Cd$_2$Cr$_3$O$_8$ (space group P-1, triclinic); r2SCAN+U shifted to the HSE06 gap; calculated absorption onset relative to the band gap 0.07 eV; threshold energy for direct absorption of 10 per micrometer 2.19 eV; ideal solar cell efficiency η (thickness L = 0.5 μm, direct absorption) 21.2 %
BO$_6$V$_3$ (space group Pnma, orthorhombic); r2SCAN+U; volume per atom 9.7 A^3/atom
La$_4$N$_5$Y (space group I4, tetragonal); r2SCAN shifted to the HSE06 gap; n$_{⊥c}$ (λ = 589 nm) 3.33; index of refraction for c-polarized light (589 nm) 3.06
ScTi$_2$Zn$_9$ (space group R-3m, rhombohedral); r²SCAN (remark: metallic, and in good metals electrons carry most of the heat); K/μ 1.53; v$_l$ 5.48 km/s; v$_t$ 3.24 km/s; mean sound velocity v$_m$ 3.59 km/s; T$_D$ 432 K; κ$_L$,min 1.1 W/m-K
Ca2YRuO6 (space group P21/c); r²SCAN; band gap pressure coefficient -5.6 meV/GPa; calculated dE_g/d ln V 0.85 eV; calculated hydrostatic deformation potential of the lowest direct gap (dE/d ln V) 0.82 eV; fractional change in magnetic moment per fractional change in volume 0.09; hydrostatic bulk modulus 153 GPa
GaIn$_5$S$_6$ (space group P2$_1$/m, monoclinic); r²SCAN; shortest In–S distance 2.50 Å; shortest Ga–S distance 2.80 Å
HgNa$_2$Sb$_2$Sr (space group Pmc2$_1$, orthorhombic); HSE06; calculated band gap 0.27 eV
SrIr2Al10 (space group Cmcm); r²SCAN; EFG V$_{zz}$ (Sr) -0.80 ×10²¹ V/m²; (V$_{xx}$ − V$_{yy}$)/V$_{zz}$ at the Sr site 0.99; Sr NQCC (absolute value) 5.91 MHz; highest nuclear quadrupole resonance frequency of strontium 0.902 MHz
Hf2AgGa3 (space group Cm); r²SCAN (remark: metallic, and in good metals electrons carry most of the heat); K/μ 2.43; v$_l$ 4.27 km/s; v$_t$ 2.20 km/s; mean sound velocity v$_m$ 2.46 km/s; T$_D$ 283 K; κ$_L$,min 0.72 W/m-K
TiTa3Fe4 (space group P4/mmm); r²SCAN; EFG V$_{zz}$ (Ti) -0.43 ×10²¹ V/m²; (V$_{xx}$ − V$_{yy}$)/V$_{zz}$ at the Ti site 0.00; Ti NQCC (absolute value) 2.56 MHz; highest nuclear quadrupole resonance frequency of titanium 0.549 MHz
KCeCl5 (potassium cerium chloride) (space group #15); r2SCAN+rVV10; C11 22.2 GPa; C12 2.2 GPa; C13 16.1 GPa; C22 9.1 GPa; C23 12.2 GPa; C33 54.6 GPa
AuBaLaS$_2$Se (space group Cmcm, orthorhombic); r2SCAN+rVV10; electron effective mass m$_n$* (density of states) 1.6 m_0; effective DOS N$_c$ (T = 300 K) 4.9e+19 cm⁻³; CB1–CB2 separation 0.03 eV; m$_h$* 0.99 m_0; m*$_{DOS}$,h 1.2 m_0; N$_v$ at 300 K 3.2e+19 cm⁻³
CeDy$_3$Rb$_4$S$_8$ (space group R-3m, rhombohedral); r2SCAN+rVV10; formation energy per atom -2.16 eV atom⁻¹
LiNa$_3$Np$_2$O$_6$ (space group C2/m, monoclinic); r2SCAN+U; neptunium site moment 2.62 Bohr magnetons
C$_{36}$H$_{30}$Ge$_2$O$_2$ (space group P-1, triclinic); r2SCAN+rVV10; average atomic basin volume of germanium from Bader analysis 11.0 Å^3; average atomic basin volume of hydrogen from Bader analysis 6.9 Å^3; average atomic basin volume of carbon from Bader analysis 12.0 Å^3; average atomic basin volume of oxygen from Bader analysis 15.9 Å^3
Cs$_4$H$_8$K$_3$Rb (space group R-3m, rhombohedral); r2SCAN+rVV10; energy spacing of the two uppermost valence bands 0.00 eV